Calculated properties

* hydroxylated monoclinic HfO<sub>2</sub>(-111) surface (2.3 terminal OH/nm², 2.3 bridging OH/nm²), Hf atom (in HfI3; bonded to 3 I, and to 3 O of the surface) of reacted HfI4 (split into HfI3 (on Hf and O) and I (on Hf)), adsorption density 0.76 nm⁻²: PBEsol ΔSCF on r²SCAN+rVV10 geometries (remark: its lab check passed, but had no case like this; other products may be lower; less sure for a transition metal in a compound) Hf 4f7/2 BE shift from the substrate signal 0.50 eV